- dehydrated a-SiO2 surface carrying free OH groups (1.4 per nm²) alongside strained, exposed Si atoms, C atom (bonded to 3 H and N; one of 2 alike) of intact adsorbed 1,3-dimethylimidazol-2-ylidene, surface coverage 0.69 nm⁻²: PBEsol ΔSCF on r2SCAN+rVV10 geometries (remark: its lab check passed, but had no case like this; one small patch, and a learned potential made the glass; the surface is metastable, as it has a lower form) binding energy Eb of the carbon 1s level with respect to the vacuum level of the surface without adsorbates (calibrated to one measured line) 292.23 eV
- hydroxylated m-HfO2(001) at a bridging OH coverage of 7.6 nm⁻², C atom (in C6H18N3Sn; bonded to 3 H and N; C-N 1.47 Å) of the adsorbed product of the step O-H* + Sn(NMe2)4 → O-Sn(NMe2)3* + HNMe2, surface coverage 0.95 nm⁻²: r2SCAN ΔSCF on r2SCAN+rVV10 geometries (remark: its lab check passed, but had no case like this; the product may have lower forms) binding energy Eb of the carbon 1s level with respect to the vacuum level of the surface without adsorbates (calibrated to one measured line) 290.52 eV
- bare Ru(0001), C atom (in CH3; bonded to 3 H, and to 3 Ru of the surface) of the adsorbed product of the step GaMe3 → GaMe2* + Me*, coverage 0.99 per nm²: PBEsol ΔSCF on r2SCAN+rVV10 geometries (remark: its lab check passed, but had no case like this; the product may have lower forms) binding energy Eb of the carbon 1s level with respect to the Fermi energy after calibration to one experimental line 284.25 eV
- pristine iridium (111) substrate, C atom (in C2H6NSi; bonded to 3 H and N; one of 2 alike) of reacted SiH3(NMe2) (split into C2H6NSi (on Ir) and 3 × H (on Ir)), surface coverage 0.98 nm⁻²: PBEsol ΔSCF on r2SCAN+rVV10 geometries (remark: its lab check passed, but had no case like this; other products may be lower; the hole is probably overscreened in this small cell; a charge-transfer final state, so the main line may lie higher) binding energy Eb of the carbon 1s level with respect to the Fermi energy after calibration to one experimental line 285.92 eV